Computed values

crystal  space group  case  method  volume [Å³ per atom]
Ge4SeSnTe4  Cm, #8  -2% equibiaxial strain in (100)  r²SCAN+rVV10  26.8